{"formula": "Bi₂InS₄I", "sg": "#12", "xc": "HSE", "calculated smallest direct gap [eV]": 2.117}